First-principles data

rutile SnO2 (space group P42/mnm); MACE-MPA-0 (machine-learned potential); ΔEf: -1.82 eV/atom [experiment: formation enthalpy = -138.8 kcal/mol, or -2.006 eV/atom (rutile)]
NbWS2Se2, sheet, under +1.6% of biaxial strain in its plane; GFN1-xTB (tight binding); density of states within about 0.4 eV of the Fermi energy: 0.635 states/eV per atom
CdMgSTe (space group P3m1), (11-20)-oriented surface, 8.6 Å film; LDA (remark: doubtful: it includes the strain energy of another functional's geometry); surface formation energy: 0.35 J/m^2
Sc2CSe (space group R3m), point defect V(Sc)^0 (3-fold site), 28-atom cell, from the pure elements; PW91 (remark: doubtful: it includes the strain energy of another functional's geometry); E_f: 1.22 eV
W2MoCrN4 (space group P-3m1), neutral W vacancy, 32-atom cell; LDA (remark: doubtful: the cells may be in different spin or electronic states, so their differences needn't come from the stated change); net magnetic moment of the simulation cell (spin only): 0.147 Bohr magnetons
LaTe2 (space group Pma2), (100) surface, 15.8 Å film; MS2; E_vac − EF: 4.40 eV
TiSi3C4 (space group P3m1); AM05; effective mass of electrons: 1.02 mₑ
HfTiSi2 (space group Pmc21), (010) surface, 5.1 Å film; PBE; surface formation energy: 2.32 J/m^2